Computed values

Formula	Case	Method	Local magnetic moment on the Br atom in charge state +1, within its PAW sphere [μ_B]
sellaite (magnesium difluoride)	Br_F defect	DFT-r2SCAN	0.59